| Compound | Symmetry | Case | Functional | Remark | Result |
|---|---|---|---|---|---|
| ordered Mg0.75Hg0.25S | P-43m, No. 215 | gold on the magnesium site (Au_Mg) | r2SCAN, against HSE06's band edges | - | donor level below the CBM 2.18 eV; acceptor ionization energy 1.41 eV; depth of the deepest CTL from the closest band edge 1.41 eV; defect-related photoluminescence (PL) peak energy 1.04 eV; classical barrier for nonradiative carrier capture 0.52 eV |
| Er2ZnS4 | Pnma | Ba on Er's site | r2SCAN, against HSE06's band edges | 4f levels left out | donor level below the CBM 2.96 eV; acceptor ionization energy 0.40 eV; depth of the deepest CTL from the closest band edge 0.40 eV |
| ordered Mg0.25Hg0.75Se | P-43m, No. 215 | interstitial lithium atom (Li_i) | a hydrogen-like model (on r2SCAN+rVV10's band mass) | a hydrogen-like estimate | donor level below the CBM 0.00 eV; depth of the deepest CTL from the closest band edge 0.00 eV |
| ScGa3N4 | Cm | interstitial Au | a hydrogen-like model (on r2SCAN's band mass) | a hydrogen-like estimate | donor level below the CBM 0.02 eV |
| La6WO12 | R-3 | interstitial Na | r2SCAN, against HSE06's band edges | - | donor level below the CBM 0.97 eV; depth of the deepest CTL from the closest band edge 0.97 eV |
| Ga2Se5 | C2/m, No. 12 | interstitial nickel atom (Ni_i) | r2SCAN+rVV10, against HSE06's band edges | - | donor level below the CBM 0.92 eV; acceptor ionization energy 1.68 eV; depth of the deepest CTL from the closest band edge 0.93 eV |
| Sr3CaO4 | Pm-3m | interstitial Se | r2SCAN, against HSE06's band edges | - | donor level below the CBM 3.37 eV; acceptor ionization energy 3.05 eV; depth of the deepest CTL from the closest band edge 1.82 eV |
| ZnBeS2 | R3m | Si on S's site | r2SCAN, against HSE06's band edges | - | donor level below the CBM 2.98 eV; acceptor ionization energy 1.85 eV; depth of the deepest CTL from the closest band edge 1.85 eV |